DFT results

When the ligand transfer Cl* + Hdmae → dmae* + HCl (dmae = 2-dimethylaminoethoxide), which hands dmae to a top Hf atom (originally bonded to 4 O and 3 Cl) on chlorinated (-111)-oriented slab of monoclinic HfO2 with 9.2 × 10¹⁴ chlorine atoms per cm² (lateral cell area of 1.31 nm²) is calculated with rev-vdW-DF2//r2SCAN+rVV10 (remark: r2SCAN+rVV10 missed its lab check on barriers; a far lower form of the product probably exists; a lower path may exist; includes the strain of a crowded layer), the E_a,rev (from the adsorbed products) is 1.37 eV. We ran rev-vdW-DF2 on the band of the wag of SiH2 bonded to two O (mixed with the Si-O stretch of OH bonded to Si; one mode per cell) at the reacting site after the step O-SiH3* + H2O → O-SiH2(OH)* + H2 (earlier: SiH3(NiPr2) binds at O-H and loses NiPr2 as HNiPr2) on amorphous InGaZnO4 with 6.9 OH/nm² (lateral cell size 1.2 nm²) (remark: such values missed their lab check in r2SCAN+rVV10; one small patch, and a learned potential made the glass; the product may have lower forms) and found that its vibrational frequency in the harmonic approximation is 906 cm-1. We ran r2SCAN meta-GGA on Si on In's site next to Zn on Ga's site in CuAu-I ordered InGaAs2 [P-4m2] (In and Ga in alternate (001) planes (the real alloy is mostly random), charge 0, C1 symmetry, local vibrational mode: the 2nd highest of 3) and found that its ²⁸Si→³⁰Si isotope shift of the harmonic frequency for the defect's Si atom is -9.6 cm-1. We ran ωB97M-V/SMD//B3LYP-D4 on the aqueous cleavage of the Si-C bond of Si(OH)3-CH3 (a cluster model of a low-k organosilicate) by water (1 further explicit water, in pure water, direct path with no adduct) (remark: this method missed its lab check) and found that its activation free energy at 25 °C (largest rise from the reactants or any earlier minimum) is 206.4 kJ/mol and its log₁₀(k_TST/s⁻¹) per bond (pure H₂O, 25 °C) is -23.4. We ran HSE06 hybrid DFT on Au on C's site in C [Fd-3m] (charge -2, spin 1/2, about Cs symmetry, nucleus: C with 4 C at 1.52 to 1.55 Å, 5.36 Å from the atom with the most spin) and found that its A(¹³C) principal value (smallest in magnitude) is 17.1 MHz, its intermediate-magnitude principal value of the ¹³C hyperfine tensor is 17.3 MHz, its principal ¹³C hyperfine coupling constant of largest magnitude is 21.6 MHz and its core-polarization contribution to the ¹³C isotropic hyperfine coupling constant is -1.10 MHz. When the Al interstitial in zircon-type ZrSiO4 is calculated with r2SCAN with HSE06 band edges (remark: a lower state may be missing), the zero-phonon transition energy for hole capture by the q = +1 defect is 4.50 eV, the lattice relaxation energy for hole capture by the +1 charge state is 2.24 eV, the average phonon energy for hole capture in charge state +1 is 67 meV, the classical energy barrier for hole capture by multiphonon emission at charge +1 is 0.57 eV and the emission linewidth at 300 K for hole capture by the +1 charge state is 0.98 eV. We ran RPBE//r2SCAN+rVV10 on the reaction O-SiHCl2* + H2O → O-SiCl2(OH)* + H2 (co-reactant's ligand exchange; following O-H* + SiHCl3 → O-SiHCl2* + HCl; the grafted Si is bonded to one O of the surface) on α-cristobalite SiO2(101) with a single-silanol surface concentration of 4.9 × 10¹⁴ cm⁻² (periodic cell with a 1.63 nm² cross section) (remark: r2SCAN+rVV10 missed its lab check on barriers) and found that its ΔE‡ relative to the adsorbed reactants is 1.64 eV, its E_TS relative to the separated reactants is 1.27 eV and its E_a,rev (from adsorbed products) is 2.15 eV. We ran r2SCAN+rVV10 on the band of the symmetric Co-Cl stretch of Cl bonded to three Co (mixed with the motion of the slab's own bonds; Mo-Cl stretch of Cl bonded to two Co and Mo; one mode per cell) at the reacting site after the step MoCl5 → MoCl4* + Cl* on clean Co(0001) (lateral cell size 0.8 nm²) (remark: such values missed their lab check in r2SCAN+rVV10; the product may have lower forms) and found that its vibrational frequency in the harmonic approximation is 318 cm-1.